Calculated properties

formula & symmetry & method & V/N [Å³/atom] \\
\hline
Ag7Cu2 & C2/m & PBEsol & 15 \\
Ca$_2$AgIn & #225 & PBEsol & 26 \\
ordered CdSe$_{0.25}$S$_{0.25}$Te$_{0.5}$ & #82 & r2SCAN & 31 \\
Ni4CuAg2 & Cmcm & EAM (force field) & 13 \\
BSi2P & I-42d & r²SCAN+D4 & 15 \\
CdZn$_2$O$_3$ & #139 & r2SCAN & 11 \\
Pb$_3$CdTe$_4$ & #166 & MACE-MPA-0 (machine-learned potential) & 34 \\
LaAlF$_6$ & #225 & r2SCAN & 18 \\